DFT results

| crystal | functional | remark | log10 k_fwd (s⁻¹) at 200 °C | log10 k_fwd (s⁻¹) at 300 °C | log10 k_fwd (s⁻¹) at 400 °C | log10 of the reverse reaction rate per site in s⁻¹ at unit coverages and 300 °C |
|---|---|---|---|---|---|---|
| cyclo[C(CHCH)CHCHCHCHCH]* → cyclo[C(CHC)CHCHCHCHCH]* + H* on Mo(111) | harmonic transition-state theory on rev-vdW-DF2 | this method missed its lab check on barriers | 9.1 | 9.8 | 10.3 | 4.4 |
| elementary step CH₃C(O)₂CHC(CH₃)O* + * → CH₃C(CH)O* + CH₃C(O)O* on Ru(0001) | harmonic transition-state theory on RPBE//rev-vdW-DF2 | - | 12.8 | 13.0 | 13.1 | -4.5 |